Q: What does r²SCAN+D3(BJ) give for hexagonal Ni2PTe2 (P63/mmc, #194)?
A: The formation energy per atom is -0.27 eV per atom.

Q: What does PBEsol give for a (110)-oriented surface of tetragonal Fe5Co4 (I4/mmm, #139) (11.9-Å-thick slab)?
A: The density of states within about 0.2 eV of the Fermi energy is 0.825 states/eV per atom, the spin polarization ratio near the Fermi energy is -56.76 % and the largest single-site spin moment (m_max) is 2.772 Bohr magnetons.

Task: estimate the MACE-MPA-0 (machine-learned potential) result for orthorhombic MnRh6Al5 (Cmmm, #65).
Answer: modulus of rigidity (Hill average) 102.0 GPa, aggregate Young's modulus Y (VRH) 261.6 GPa, Poisson's ratio from the Hill-averaged bulk and shear moduli 0.283, polycrystalline longitudinal sound velocity 6.420 km s⁻¹, S-wave velocity of the polycrystalline material 3.531 km s⁻¹ and Θ_D (elastic) 490.1 K

Q: What does vdW-DF give for the (10-10) surface of Rb2NaIrBr6 (P-3m1) (12.7 Å film) (remark: doubtful: it includes the strain energy of another functional's geometry)?
A: The surface energy is 0.20 J/m^2.

Task: estimate the HSE06 result for a substitutional Pt impurity at the Ta site (Pt_Ta) in orthorhombic lanthanum tantalate (site fraction 1/4).
Answer: lattice constant a 3.905 Å, cell length b 14.76 Å, c 5.611 Å, average bond length at the dopant site (6 nearest neighbors) 1.977 Å and per-atom volume change ΔV/V_0 -1.650 %

Task: estimate the PET-OMat-S (machine-learned potential) result for tetragonal La3Fe2B2N3 (I4/mmm, #139).
Answer: elastic stiffness c44 61.35 GPa and Poisson's ratio from the Hill-averaged bulk and shear moduli 0.289

Task: estimate the SevenNet-l3i5 (machine-learned potential) result for orthorhombic Sc5BiTe4 (Immm, #71).
Answer: lowest zone-center optical phonon frequency (negative if imaginary) -76.77 cm-1

Q: What does HLE17 give for Rh5Te8 (P-3m1)?
A: The density of states within about 0.4 eV of the Fermi energy is 0.586 states/eV per atom.

Task: estimate the PBEsol result for S substituting for O in Cs2OsO2F4 (I4/mmm) (1 in 8).
Answer: substitution energy 2.42 eV

Task: estimate the HSE06 result for a substitutional As impurity at the Bi site (As_Bi) (site 3 of 3) in triclinic BiTeO4 (P1, #1) (site fraction 1/8).
Answer: calculated largest gap near E_F 3.646 eV and calculated HOMO-LUMO gap 3.646 eV

Task: estimate the r2SCAN result for the (100) surface of KNaSmTaO5 (P4/nmm) (5.7 Å film).
Answer: magnetic moment per atom 0.56 μB/atom

Task: estimate the PBEsol result for a substitutional In impurity at the vanadium site (In_V) in B2 VRu (site fraction 1/16).
Answer: density of states within about 0.4 eV of the Fermi energy 1.421 states/eV per atom

Task: estimate the PET-MAD-S 1.6 (machine-learned potential) result for a neutral Sc vacancy (V_Sc) (site 2 of 2) in rhombohedral Sc2SeS (R3m, #160) (52-atom simulation cell, with respect to the elemental phases).
Answer: defect formation enthalpy ΔH_f 1.63 eV

Q: What does HSE06 give for a (001)-oriented surface of orthorhombic BaAu2SiSe4 (I222, #23) (12.4-Å-thick slab)?
A: The calculated bandgap is 2.15 eV.

Task: estimate the HSE06 result for monoclinic Zr4Mo4CN7 (Pm, #6).
Answer: density of states within about 0.4 eV of the Fermi energy 0.301 states/eV per atom

Q: What does r²SCAN-L give for a neutral Si vacancy (V_Si) (site 1 of 7) in rhombohedral Ge2Si7C (R3m, #160) (30 atoms/cell)?
A: The density of states within about 0.4 eV of the Fermi energy is 0.137 states/eV per atom.

Task: estimate the PBEsol result for a (010)-oriented surface of monoclinic RbK2SnSb3 (Cm, #8) (6.5-Å-thick slab).
Answer: mean NN distance 3.152 Å, distance between the top and bottom atomic planes of the slab 5.316 Å and shortest nearest-neighbor distance 2.750 Å

Task: estimate the HISS result for the (11-20) surface of Co4ZnGa3 (R-3m) (8.0 Å film) (remark: doubtful: the cells may be in different spin or electronic states, so their differences needn't come from the stated change).
Answer: density of states within about 0.2 eV of the Fermi energy 0.312 states/eV per atom

Q: What does HSE06 give for a (100)-oriented surface of monoclinic CoPd2 (C2/m, #12) (14.5-Å-thick slab)?
A: The magnetic moment per atom is 0.95 μB/atom.

Task: estimate the LDA result for a (100)-oriented surface of monoclinic Nb3Ni5Sb5 (C2, #5) (9.2-Å-thick slab) (remark: doubtful: it includes the strain energy of another functional's geometry).
Answer: surface energy 1.94 J/m^2

Q: What does optB88-vdW give for monoclinic InAl2N2As (Cm, #8)?
A: The density of states within about 0.4 eV of the Fermi energy is 0.057 states/eV per atom.

Task: estimate the PET-OMAD-S (machine-learned potential) result for a neutral S vacancy (V_S) (site 1 of 8) in monoclinic Hf2ZrNbS8 (Pm, #6) (24-atom simulation cell, with respect to the elemental phases) (remark: doubtful: it includes the strain energy of another functional's geometry).
Answer: defect formation enthalpy ΔH_f 2.78 eV

Task: estimate the r2SCAN result for a thin film exposing the (100) face of Sr2CoPtO6 (thickness ≈ 8 Å, Se substituted for the outermost O).
Answer: magnetic moment per atom 0.33 μB/atom

Q: What does HSE06 give for a (10-10)-oriented surface of hexagonal KSrBi (P63/mmc, #194) (10.2-Å-thick slab)?
A: The calculated bandgap is 0.00 eV.

Task: estimate the AM05 result for a (100)-oriented surface of tetragonal In4AlP3Sb2 (I-4m2, #119) (8.6-Å-thick slab).
Answer: calculated bandgap 0.88 eV

Q: What does HISS give for FeWO4Cl (P4/nmm) (remark: not the ground state; doubtful: the k-points may have missed a band edge, or a crossing of bands)?
A: The calculated bandgap is 4.15 eV.

Task: estimate the r²SCAN+rVV10 result for a 2D sheet of rhombohedral NbV3Te8 (R-3m, #166) (1-layer-thick film).
Answer: density of states within about 0.2 eV of the Fermi energy 0.600 states/eV per atom, spin polarization ratio near the Fermi energy 44.18 % and largest single-site spin moment (m_max) 1.685 Bohr magnetons

Task: estimate the rev-vdW-DF2 result for a (110)-oriented surface of tetragonal magnesium germanium nitride (I-42d, #122) (5.0-Å-thick slab).
Answer: electron affinity 3.85 eV

Q: What does r2SCAN give for a substitutional Bi impurity at the Si site (Bi_Si) in cubic calcium metasilicate perovskite (Pm-3m, #221) (site fraction 1/8)?
A: The calculated largest gap near E_F is 3.426 eV and the calculated HOMO-LUMO gap is 0.000 eV.

Q: What does PBEsol give for the (10-10) surface of WTiC2 (P31m) (5.9 Å film)?
A: The calculated bandgap is 0.00 eV.

Q: What does r2SCAN give for neutral antisite Cu on the Al sublattice (Cu_Al) (next to 3 Ag and 9 Al) in trigonal Ag3Cu2Al3 (P3m1, #156) (32-atom simulation cell, with respect to the elemental phases)?
A: The defect formation enthalpy ΔH_f is -0.19 eV.

Task: estimate the HSE06 result for a neutral N vacancy (V_N) (next to 3 In, 2 Sc and 1 Y) in monoclinic YSc4In3N8 (P2/m, #10) (32-atom simulation cell, with respect to the elemental phases) (remark: doubtful: it includes the strain energy of another functional's geometry).
Answer: defect formation enthalpy ΔH_f 2.87 eV